Task: estimate the r²SCAN result for monoclinic Ca8Y2Ni16GeSi3 [#14].
Answer: magnetic moment 0.00 μB per atom

Q: What does r²SCAN give for tetragonal NiPd4 [#139]?
A: The magnetic moment is 0.43 μB per atom.

Task: estimate the r²SCAN result for trigonal SrLaIn2As3 [#156].
Answer: magnetic moment 0.00 μB per atom

Task: estimate the r²SCAN result for tetragonal Y2Cu2In [#127].
Answer: magnetic moment 0.00 μB per atom

Task: estimate the HSE06 result for Cu2PtSiSe4 [I-42m].
Answer: magnetic moment 0.00 μB per atom

Q: What does r²SCAN give for Mn2Ga9 [P21/c]?
A: The magnetic moment is 0.00 μB per atom.

Q: What does r2SCAN+rVV10 give for monoclinic Ba4Hf3O8(O2)2 [#15]?
A: The magnetic moment is 0.00 μB per atom.

Q: What does r²SCAN give for orthorhombic KY2CuS4 [#63]?
A: The magnetic moment is 0.00 μB per atom.

Task: estimate the HSE06 result for kotoite-type Cd3(BO3)2.
Answer: magnetic moment 0.00 μB per atom

Q: What does r²SCAN give for orthorhombic Mo6Cu3Zn2Al13 [#47]?
A: The magnetic moment is 0.00 μB per atom.

Q: What does r²SCAN give for cubic PtSbSe [#198]?
A: The magnetic moment is 0.00 μB per atom.

Task: estimate the r²SCAN result for monoclinic Cu2HgGeSeS3 [#8].
Answer: magnetic moment 0.00 μB per atom

Task: estimate the r2SCAN+rVV10 result for monoclinic Be2SnSiAs4 [#5].
Answer: magnetic moment 0.00 μB per atom

Task: estimate the HSE06 result for cubic Cs12SiTe3F10 [#229].
Answer: magnetic moment 0.00 μB per atom

Q: What does r2SCAN+U give for CaCoSi2O6 [C2/c]?
A: The magnetic moment is 0.00 μB per atom.

Q: What does r2SCAN+rVV10 give for β-UO2(OH)2?
A: The magnetic moment is 0.00 μB per atom.

Q: What does r²SCAN give for monoclinic Li60AgNb11O58(O2) [#6]?
A: The magnetic moment is 0.00 μB per atom.

Task: estimate the r2SCAN+D4 result for orthorhombic CuGa2O3(OH) [#31].
Answer: magnetic moment 0.00 μB per atom

Q: What does HSE06 give for orthorhombic Cu2In2O5 [#33] (remark: the magnetic order is undecided)?
A: The magnetic moment is 0.00 μB per atom.

Task: estimate the r²SCAN result for tetragonal Pd5AgAu3In [#123].
Answer: magnetic moment 0.00 μB per atom

Q: What does HSE06 give for tetragonal Be2SnSiP4 [#82]?
A: The magnetic moment is 0.00 μB per atom.

Q: What does r²SCAN give for tetragonal Nb5B2HSe [#140]?
A: The magnetic moment is 0.00 μB per atom.

Q: What does r²SCAN give for monoclinic K2ZrO3 [#12]?
A: The magnetic moment is 0.00 μB per atom.

Q: What does r²SCAN give for WFeIr2 [Cmcm]?
A: The magnetic moment is 0.00 μB per atom.